Calculated properties

compound & symmetry & system & theory & remark & result \\
\hline
Lu(OH)2Cl & P21/m & holes & HSE06 + SOC & - & Seebeck coefficient (1e+18 cm⁻³ doping, 600 K) 698 uV/K; Seebeck coefficient (1e+19 cm⁻³ doping, 600 K) 500 uV/K; Seebeck coefficient (1e+20 cm⁻³ doping, 600 K) 306 uV/K; Seebeck coefficient (1e+21 cm⁻³ doping, 600 K) 141 uV/K \\
O1 S1 Th1 & #129 & electrons & HSE06 + SOC & - & Seebeck coefficient (1e+18 cm⁻³ doping, 600 K) -485 uV/K; Seebeck coefficient (1e+19 cm⁻³ doping, 600 K) -289 uV/K; Seebeck coefficient (1e+20 cm⁻³ doping, 600 K) -117 uV/K \\
O8 Pd1 S2 & #12 & electrons & HSE06 + SOC & - & Seebeck coefficient (1e+18 cm⁻³ doping, 600 K) -738 uV/K; Seebeck coefficient (1e+19 cm⁻³ doping, 600 K) -539 uV/K; Seebeck coefficient (1e+20 cm⁻³ doping, 600 K) -343 uV/K; Seebeck coefficient (1e+21 cm⁻³ doping, 600 K) -158 uV/K \\
F8 O2 V2 Zn1 & #2 & holes & r2SCAN + SOC & The holes are so heavy that they may hop rather than move in bands, which the calculation assumes & Seebeck coefficient (1e+18 cm⁻³ doping, 600 K) 829 uV/K; Seebeck coefficient (1e+19 cm⁻³ doping, 600 K) 631 uV/K; Seebeck coefficient (1e+20 cm⁻³ doping, 600 K) 432 uV/K; Seebeck coefficient (1e+21 cm⁻³ doping, 600 K) 235 uV/K \\
beta-TeO$_2$ & #61 & electrons & HSE06 + SOC & - & Seebeck coefficient (1e+18 cm⁻³ doping, 600 K) -509 uV/K; Seebeck coefficient (1e+19 cm⁻³ doping, 600 K) -312 uV/K; Seebeck coefficient (1e+20 cm⁻³ doping, 600 K) -134 uV/K \\
AgCO2 & P21/c & electrons & r2SCAN + SOC & - & Seebeck coefficient (1e+18 cm⁻³ doping, 600 K) -809 uV/K; Seebeck coefficient (1e+19 cm⁻³ doping, 600 K) -611 uV/K; Seebeck coefficient (1e+20 cm⁻³ doping, 600 K) -413 uV/K; Seebeck coefficient (1e+21 cm⁻³ doping, 600 K) -222 uV/K \\
Nb(S2)(P2S6) & Cmce & electrons & HSE06 + SOC & - & Seebeck coefficient (1e+18 cm⁻³ doping, 600 K) -687 uV/K; Seebeck coefficient (1e+19 cm⁻³ doping, 600 K) -489 uV/K; Seebeck coefficient (1e+20 cm⁻³ doping, 600 K) -292 uV/K; Seebeck coefficient (1e+21 cm⁻³ doping, 600 K) -105 uV/K \\
Bi1 Se2 & #12 & electrons & HSE06 + SOC & - & Seebeck coefficient (1e+18 cm⁻³ doping, 600 K) -349 uV/K; Seebeck coefficient (1e+19 cm⁻³ doping, 600 K) -223 uV/K; Seebeck coefficient (1e+20 cm⁻³ doping, 600 K) -92 uV/K \\
Sr3Lu4O9 & R32 & holes & r2SCAN + SOC & The holes are so heavy that they may hop rather than move in bands, which the calculation assumes & Seebeck coefficient (1e+18 cm⁻³ doping, 600 K) 805 uV/K; Seebeck coefficient (1e+19 cm⁻³ doping, 600 K) 606 uV/K; Seebeck coefficient (1e+20 cm⁻³ doping, 600 K) 409 uV/K; Seebeck coefficient (1e+21 cm⁻³ doping, 600 K) 216 uV/K \\
ordered AlAs$_{0.5}$P$_{0.5}$ & #122 & electrons & HSE06 + SOC & - & Seebeck coefficient (1e+18 cm⁻³ doping, 600 K) -546 uV/K; Seebeck coefficient (1e+19 cm⁻³ doping, 600 K) -349 uV/K; Seebeck coefficient (1e+20 cm⁻³ doping, 600 K) -166 uV/K; Seebeck coefficient (1e+21 cm⁻³ doping, 600 K) -49 uV/K \\
Ge1 K1 S4 Y1 & #4 & holes & r2SCAN + SOC & - & Seebeck coefficient (1e+18 cm⁻³ doping, 600 K) 663 uV/K; Seebeck coefficient (1e+19 cm⁻³ doping, 600 K) 465 uV/K; Seebeck coefficient (1e+20 cm⁻³ doping, 600 K) 270 uV/K; Seebeck coefficient (1e+21 cm⁻³ doping, 600 K) 102 uV/K \\
berndtite (SnS$_2$) & #164 & holes & HSE06 + SOC & - & Seebeck coefficient (1e+18 cm⁻³ doping, 600 K) 811 uV/K; Seebeck coefficient (1e+19 cm⁻³ doping, 600 K) 613 uV/K; Seebeck coefficient (1e+20 cm⁻³ doping, 600 K) 415 uV/K; Seebeck coefficient (1e+21 cm⁻³ doping, 600 K) 225 uV/K \\
Ca1 F6 Ge1 & #225 & holes & HSE06 + SOC & The holes are so heavy that they may hop rather than move in bands, which the calculation assumes & Seebeck coefficient (1e+18 cm⁻³ doping, 600 K) 885 uV/K; Seebeck coefficient (1e+19 cm⁻³ doping, 600 K) 686 uV/K; Seebeck coefficient (1e+20 cm⁻³ doping, 600 K) 488 uV/K; Seebeck coefficient (1e+21 cm⁻³ doping, 600 K) 289 uV/K \\
ordered In$_{0.25}$Al$_{0.75}$P & #215 & electrons & HSE06 + SOC & - & Seebeck coefficient (1e+18 cm⁻³ doping, 600 K) -588 uV/K; Seebeck coefficient (1e+19 cm⁻³ doping, 600 K) -390 uV/K; Seebeck coefficient (1e+20 cm⁻³ doping, 600 K) -201 uV/K; Seebeck coefficient (1e+21 cm⁻³ doping, 600 K) -71 uV/K \\
Pt2TeSe3 & C2/m & electrons & r2SCAN + SOC & The undoped crystal's own electrons and holes change the coefficient by 10 μV/K or more up to 10¹⁹ per cm³ at 300 K, up to 10²⁰ at 600 K and up to 10²⁰ at 900 K, and the second set's often at heavier doping and lower temperature too. Those values hang on the gap, and on giving electrons and holes the same relaxation time. r2SCAN usually makes a gap too narrow. HSE06 gives these bands a gap of 0.30 eV & Seebeck coefficient (1e+18 cm⁻³ doping, 600 K) -79 uV/K; Seebeck coefficient (1e+19 cm⁻³ doping, 600 K) -94 uV/K; Seebeck coefficient (1e+20 cm⁻³ doping, 600 K) -165 uV/K; Seebeck coefficient (1e+21 cm⁻³ doping, 600 K) -88 uV/K \\
benitoite-type BaZrSi$_3$O$_9$ & - & electrons & HSE06 + SOC & - & Seebeck coefficient (1e+18 cm⁻³ doping, 600 K) -721 uV/K; Seebeck coefficient (1e+19 cm⁻³ doping, 600 K) -522 uV/K; Seebeck coefficient (1e+20 cm⁻³ doping, 600 K) -326 uV/K; Seebeck coefficient (1e+21 cm⁻³ doping, 600 K) -135 uV/K \\